At the r²SCAN+U+rVV10 level, Mo$_2$OF$_8$ (space group C2/m, No. 12) shows a convex hull distance ΔE$_{hull}$ of 76 meV/atom and a ρ$_{calc}$ of 3.66 g cm⁻³.
According to DFT-r2SCAN, Pb$_6$B$_{10}$O$_{21}$ (space group P$\bar{1}$, No. 2) has a B/G of 1.59, a P-wave velocity V$_P$ of 3.62 km/s, a shear-wave speed c$_s$ of 2.12 km/s, an average elastic wave velocity v$_m$ of 2.35 km/s, a Debye temperature of 302 K and a minimum lattice thermal conductivity κ$_{min}$ of 0.81 W/m-K.